When the gas-phase dissociative ionization e⁻ + Ge(OH)(OtBu) → Ge(OtBu)⁺ + OH + 2 e⁻ is calculated with B2GP-PLYP-D3(BJ)//ωB97X-D3(BJ) (remark: not checked against measurements), the minimum energy thermochemically required for the reaction at 0 K is 10.58 eV. When the etch step (*Si)SiI3 + HF(g) + H2O(g) → *SiH + H2O(g) + SiI3F(g) (HF breaking the last Si-Si back bond, with H2O as the proton's relay) on Si(111) with a single hydrogen atom chemisorbed on each first-layer silicon atom (1.15 nm² surface cell) is calculated with rev-vdW-DF2//r2SCAN+rVV10 (remark: not checked against measurements), the coadsorption energy E_coads of both reactant molecules (negative = bound) is -0.78 eV, the ΔE_rxn with reactants and products at infinite separation is -0.65 eV, the relative energy of the adsorbed product state (separated reactants = 0) is -1.21 eV and the product desorption energy (total for both gas molecules) is 0.56 eV.